We ran GGA-PBEsol on Ba$_{2}$SrCa$_{3}$Hg$_{4}$ (Pm, monoclinic) and found that its mean distance from Sr to its 6 nearest neighbours is 3.388 Å and its mean distance from Ba to its 6 nearest neighbours is 3.485 Å.